Crystal	Symmetry	System	Theory	Remark	Result
molybdenum cluster (n = 5) on a bare TiN(100) substrate	-	most stable horizontal arrangement	r2SCAN+rVV10	-	shortest Mo-Mo distance within the cluster 2.34 Å; shortest distance to a surface N atom 1.98 Å; net Bader charge on the cluster 0.24 e; net Hirshfeld spin moment on the cluster 2.6 μB; adhesion energy against the free cluster frozen in this shape (positive if bound) 11.09 eV
underdense amorphous InGaZnO4 of density 5.24 g/cm³	-	O atom (bonded to 1 In, 1 Ga and 1 Zn; 3.67 Å from the defect) at interstitial H (charge +1; as a hydroxyl; nearest metals In at 2.6 Å, In at 2.6 Å, In at 2.9 Å, Ga at 3.1 Å and In at 3.1 Å)	LAK on r2SCAN geometries	such values missed their lab check; a learned potential made the glass	quadrupole coupling C_Q of ¹⁷O 3.99 MHz
gas-phase dissociative electron attachment e⁻ + SnH2Me → SnHMe + H⁻	-	-	ωB97M-V//ωB97X-D3(BJ)	not checked against measurements	thermochemical threshold energy at 0 K 1.24 eV
Hf0.5Zr0.5O2 (polar orthorhombic Pca2₁) doped with Lu on 6.25% of the cation sublattice and charge-balanced by vacancies on 1.56% of O sites	-	coherently strained (111) film, -2% biaxial, disorder represented by one Hf15Zr15Lu2O63 quasirandom cell, single ferroelectric domain, 1-axis long, 3-axis parallel to the fluorite-referenced polarization	GGA-PBEsol	not checked against measurements	piezoelectric constant d33,f of a clamped film (along its normal) -2.94 pm/V
amorphous mixed oxide of indium, gallium and zinc in the atomic proportions 2:2:1	-	O atom (bonded to 1 In and 2 Ga at 1.80 to 2.19 Å), quenched structure 5, no defects	r2SCAN with semicore states	such values missed their lab check; a learned potential made the glass	quadrupole coupling C_Q of ¹⁷O 5.12 MHz
amorphous In-Ga mixed oxide with a molar In-to-Ga ratio of 1:1	-	O atom (neighbours Ga at 1.95 Å (which has 5 O), Ga at 1.96 Å (5 O), In at 2.11 Å (5 O); H at 2.26 Å; 2.26 Å from the defect) at interstitial H (charge 0; as H on metal; nearest metals In at 1.9 Å, Ga at 2.3 Å, In at 2.5 Å, Ga at 2.9 Å and In at 3.1 Å)	HSE06 on r2SCAN geometries	a learned potential made the glass; the structure isn't a minimum in HSE06; this form is never the stable one in HSE06	isotropic ¹⁷O hyperfine coupling -47.0 MHz; principal ¹⁷O hyperfine value (smallest in size) -12.0 MHz; principal ¹⁷O hyperfine value (middle in size) -12.0 MHz; principal ¹⁷O hyperfine value (largest in size) -118 MHz
AlIn3As4	P-43m	interstitial sodium, chemically ordered alloy	r2SCAN+rVV10 with HSE06 band edges + a hydrogenic model with r2SCAN's band mass	a lower state may be missing; spin-orbit coupling matters here, and is left out	transition level above valence band (+1/0) 1.03 eV; transition level below conduction band (+1/0) 0.00 eV
amorphous In-Ga-Zn oxide (In:Ga:Zn = 1:1:2)	-	In atom (bonded to 6 O; 2.62 Å from the defect) at interstitial H (charge -1; as a hydroxyl; nearest metals Zn at 2.5 Å, In at 2.6 Å, Zn at 2.6 Å, Zn at 2.9 Å and Zn at 3.0 Å)	r²SCAN	not checked against measurements; a learned potential made the glass; it may ionize in a larger cell; metals trap two of the electrons, and in HSE06 such forms are almost never as stable as charge +1; includes a lasting rearrangement of the glass; without the cell's charged background, about 0.2 eV higher per unit of positive charge; with the core hole its sign may differ	initial-state In 1s binding-energy shift (relative to its element's mean in the defect-free film) 0.09 eV; initial-state In 1s binding-energy shift (relative to the same atom without the defect) 0.15 eV
PSG with a 1:8 P:Si atomic ratio (modeled as Si32P4O74)	-	one Cl2 molecule, single-cell bottleneck in a ring containing 9 silicon and 9 oxygen atoms, center-to-nearest-atom distance 1.74 Å in the pristine glass, closest approach 2.64 Å between Cl and O	r2SCAN+rVV10	the glass is a bond-switching model	length of the hop over the barrier 2.0 Å; largest net move of an atom of the glass in the hop over the barrier 0.6 Å; barrier of that single hop from its shallower side (at coarser settings) 0.05 eV; barrier of that single hop from its deeper side (at coarser settings) 0.41 eV
monoclinic (P21/c) HfO2 with Ce on 6.25% of the cation sites	-	clamped to the polar phase's (111) plane at +2% biaxial strain, in its own lowest orientation, one quasi-random Hf30Ce2O64 cell	r2SCAN+rVV10	not checked against measurements	mean static permittivity (at fixed strain) 19.5; static permittivity normal to the film (at fixed strain, with its long axis at about 55° to the film's normal, its twofold axis at about 55° to the film's normal and the normal within its obtuse angle) 20.4; mean optical permittivity 4.86; lowest principal static permittivity (at fixed strain) 16.7; middle principal static permittivity (at fixed strain) 20.4; highest principal static permittivity (at fixed strain) 21.4
cassiterite (SnO2)	-	iron incorporated on the tin sublattice, charge -1, spin 5/2, about D2h symmetry, nucleus: Sn with 6 O at 2.05 to 2.07 Å, 4.76 Å from the atom with the most spin, mean of 4 alike	r2SCAN on HSE06 geometries	-	net spin on the atom (in its Voronoi cell) 0.000 electrons
butanal adsorbed on Si0.5Ge0.5(100)-(2×1), with one H on each dimer atom	-	coverage 0.82 per nm², reacted: C4H9O (with H from the surface, on Si)	rev-vdW-DF2//r2SCAN+rVV10	not checked against measurements; one random arrangement of the alloy; other products may be lower	reactive adsorption energy from the gas (negative if exothermic) -1.83 eV
rearranged form of bare β-Si3N4(0001)	-	recoil ejection of N from the surface, N knocked outward at 0° to the surface normal, starting 0.46 Å below the highest atom, 3 N-Si bonds to the substrate, 1.50 nm² supercell at 0 K	r2SCAN molecular dynamics	not checked against measurements	threshold recoil energy 11.5 eV; ratio of the threshold recoil energy to the frozen-atom removal energy 1.23
gas-phase reaction Ir(iPr-amd)(cod) + NH3 → Ir(NH2)(cod) + HiPr-amd	-	cod: 1,5-cyclooctadiene, iPr-amd: N,N'-diisopropylacetamidinato	PBE0-D3(BJ)	-	magnitude of the transition state's imaginary frequency 1117 cm-1; N-H distance in the transition state (breaking bond) 1.267 Å; Ir-N distance in the transition state (breaking bond) 3.099 Å; N-H distance in the transition state (forming bond) 1.295 Å; Ir-N distance in the transition state (forming bond) 2.067 Å
P on the Si site at the Σ11 (113)[1-10] symmetric tilt grain boundary in fluorite CoSi2	-	one solute per 0.94 nm² of boundary area	GGA-PBEsol	not checked against measurements; the fracture surfaces are metastable	Rice-Wang change in the work of separation per solute atom (negative if embrittling) (solute at its most stable site on either fracture surface) -0.58 eV
gaseous MoO2(NEt2)2	-	-	PBE0-D3(BJ)	-	dipole moment 4.80 D; HOMO energy -6.39 eV; computed HOMO-LUMO gap 5.03 eV; zero-point energy 747.3 kJ/mol; standard entropy at 298 K 564 J/(mol K); harmonic wavenumber of the strongest infrared band 989 cm-1
bixbyite In2O3	-	missing indium atom, charge -2, spin 1/2, on the In site with 6 O at a mean 2.19 Å, about C1 symmetry, nucleus: In with 6 O at 2.13 to 2.23 Å, 4.71 Å from the atom with the most spin	PBEsol on HSE06 geometries	this charge is never the stable one; the isotropic part lacks core polarization	isotropic ¹¹⁵In hyperfine coupling a -24.8 MHz; axial ¹¹⁵In hyperfine coupling b (A∥ = a + 2b) 1.08 MHz
V_O near the a-HfO2/a-In2O3 interface	-	1.6 Å into the amorphous In2O3 from interface 2, total charge 0, reaction: the O vacancy + H2 → 2 H on its cations	HSE	one path at one site in one model; may include a change elsewhere in the stack; not checked against measurements	energy of the transition state relative to the neutral site alone and H2 in the gas 1.78 eV; energy of the final state relative to the neutral site alone and H2 in the gas 0.90 eV
gas-phase reaction SiCl(CH3)3 + cyclo[CH2SiH2CH2SiH2] → Si(CH3)3(CH2SiH2CH2SiH2Cl)	-	second reactant: a molecular model of a carbosilane ring of two Si; surface modeled: a low-k organosilicate	r2SCAN-D4//ωB97X-D3(BJ)	not checked against measurements; another of the model's groups binds in the highest saddle, which may lie too low	activation enthalpy at 298 K (from separated reactants, singlet path) 196.2 kJ/mol
AlH(CH3)2Cl on Al/Co-terminated CoAl(110)	-	-	optB88-vdW//rev-vdW-DF2	the same calculation in rev-vdW-DF2 missed its lab check; some starts fell apart, so it may be short-lived	formation energy (against Al(s), CH4(g), HCl(g) and H2(g)) -1.95 eV
amorphous In-Zn oxide (In:Zn = 2:1)	-	Zn atom (neighbours O at 1.87, 1.94 and 2.00 Å; nearest metal In at 2.96 Å; 2.36 Å from the defect) at an O vacancy holding one H (charge 0; as H on metal; the missing O was bonded to 3 In; nearest metals In at 1.7 Å, Zn at 2.4 Å, In at 2.5 Å, Zn at 2.5 Å and Zn at 3.2 Å)	LAK on r2SCAN geometries	not checked against measurements; a learned potential made the glass; the structure isn't a minimum in HSE06; it may ionize in a larger cell; the isotropic part lacks core polarization; this form is never the stable one in HSE06	isotropic ⁶⁷Zn hyperfine coupling -19.3 MHz; principal ⁶⁷Zn hyperfine value (smallest in size) -12.0 MHz; principal ⁶⁷Zn hyperfine value (middle in size) -20.3 MHz; principal ⁶⁷Zn hyperfine value (largest in size) -25.5 MHz
otherwise H-covered Si(001)-2×1	-	band of the Si-H stretch of SiH bonded to Cl and two Si (one mode per cell) at the reacting site before the step Cl* + H* → HCl(g) (with one atom from each of two neighbouring top atoms that aren't dimerised (SiH-Cl and SiH-H); each site atom also has an outer H), 2.4 nm² cell	rev-vdW-DF2	-	harmonic wavenumber 2087 cm-1
the gas-phase dissociation Si(SiMe3)F3 → SiF3 + SiMe3	-	-	r2SCAN-D4//ωB97X-D3(BJ)	not checked against measurements	bond dissociation energy at 0 K 3.47 eV
gas-phase dissociative electron attachment e⁻ + Fe(CO)4(CNMe) → Fe(CO)4⁻ + CNMe	-	CNMe: methyl isocyanide	PBE0-D3(BJ)//ωB97X-D3(BJ)	not checked against measurements; the double hybrid and the other functionals disagree	thermochemical threshold energy at 0 K -0.38 eV